MnO (Cmc21, #36), -2% isotropic strain within the (001) plane by hybrid DFT (HSE06) -> net magnetic moment μ 0.00 μB per atom
PtNi3 (R-3m, #166) by hybrid DFT (HSE06) -> net magnetic moment μ 0.76 μB per atom [observed: Ni0.75Pt0.25 (alloy): saturation moment per atom 0.44 μB]
Ce3InN (Pm-3m) by DFT (r2SCAN) -> net magnetic moment μ 0.59 μB per atom
MnSn2 (I4/mcm) by rev-vdW-DF2 -> net magnetic moment μ 0.67 μB per atom
Sc3Co2Ga (P4/mmm, #123), [001] axis strained by -3.6%, remaining dimensions unchanged by optB86b-vdW -> net magnetic moment μ 0.12 μB per atom
MnFeSi8 (Cmmm, #65) by DFT (r2SCAN) -> net magnetic moment μ 0.16 μB per atom
PrSF (P4/nmm, #129) by B1WC -> net magnetic moment μ 0.67 μB per atom
Co4S3OCl4 (P3m1), on the lattice of Ir4S3OCl4 by BEEF-vdW (remark: doubtful: it relaxed to a cell whose proportions differ from the given one's by over 8%) -> net magnetic moment μ 0.00 μB per atom
V2Zn5Pt (C222, #21) by DFT-PBEsol -> net magnetic moment μ 0.33 μB per atom
Fe3GeAl2 (P4/mmm) by HSE03 (remark: doubtful: the cell isn't fully relaxed) -> net magnetic moment μ 1.24 μB per atom
NiPt3 (Pmmm, #47) by BLYP -> net magnetic moment μ 0.33 μB per atom
Ir2MnAl (P4/mmm) by DFT (r2SCAN) -> net magnetic moment μ 1.08 μB per atom
Hf2TiMnAl3 (P6mm, #183) by r2SCAN+SOC (remark: doubtful) -> net magnetic moment μ 0.31 μB per atom
RbFeTe2 (C2/c, #15) by r2SCAN+rVV10 -> net magnetic moment μ 0.00 μB per atom
Au2CrO2 (P-3m1, #164) by PBEsol+U -> net magnetic moment μ 0.54 μB per atom
HfZr2VN4 (I4/mmm) by DFT-PBEsol (remark: not the ground state) -> net magnetic moment μ 0.19 μB per atom
Ni2CuZn (C2/m, #12) by DFT-PBEsol -> net magnetic moment μ 0.02 μB per atom
NiPt (R-3m, #166) by rev-vdW-DF2 -> net magnetic moment μ 0.47 μB per atom [observed: NiPt (disordered, Fm-3m): saturation moment per atom 0.25 μB (disordered, vibrating sample magnetometer)]
HfZr2Ta3Mn6 (Cmmm) by DFT (r2SCAN) -> net magnetic moment μ 0.14 μB per atom
La2MnO2 (I4/mmm, #139) by DFT (LDA) (remark: not the ground state) -> net magnetic moment μ 0.80 μB per atom
AgCr4NiSe8 (F-43m, #216) by DFT-PBEsol (remark: doubtful) -> net magnetic moment μ 0.68 μB per atom
VFeCoGa (F-43m, #216), biaxially strained by +1.6% in the (001) plane, cell otherwise fixed by SCAN (remark: doubtful) -> net magnetic moment μ 0.28 μB per atom
Pd4Ni (I4/mmm, #139) by DFT (r2SCAN) -> net magnetic moment μ 0.46 μB per atom
1T-VS2 (P-3m1, #164), under +1.12% shear between [11-20] and [0001] by rVV10 -> net magnetic moment μ 0.19 μB per atom